Computed values

At the DFT-HSE06 level, an Au_Pt^{×} center in tetragonal Au4Pt (#87) (periodic cell with 30 atoms) shows a density of states within about 0.4 eV of the Fermi energy of 0.254 states/eV per atom.